First-principles data

HSE gives the neutral thorium vacancy (VTh) in Ta₂ThO₇ (P1̄) (40-atom cell, from the pure elements) (remark: doubtful: it includes the strain energy of another functional's geometry) a ΔE_f of 18.4 eV. r²SCAN gives hafnium on the titanium site (HfTi) (14-fold site) in SnTi₂ (P6₃/mmc) (1 in 24) a substitution energy of 0.0 eV.